DFT results

## HZO (HfZrO4) (Pc, monoclinic), tungsten-on-hafnium substitution paired with an oxygen vacancy defect, polar orthorhombic phase, Hf and Zr in alternate (001) planes, charge 0, spin 1, on the O site with 2 Hf and 2 Zr at a mean 2.19 Å, about C1 symmetry, nucleus: Zr with 6 O at 2.07 to 2.21 Å, 3.33 Å from the atom with the most spin
DD-PBE0 on HSE06 geometries results
remark: hardly checked against measurements for such a metal; the isotropic part lacks core polarization
axial hyperfine parameter b of ⁹¹Zr (defined by A∥ = a + 2b): 1.13 MHz